Simulation summary

Compound  Symmetry  Method  Mean Al–neighbor distance (6 nearest neighbors) [Å]  Mean Sc–neighbor distance (6 nearest neighbors) [Å]
GaSc2AlN4  Cm  hybrid DFT (HSE06)  2.106  2.193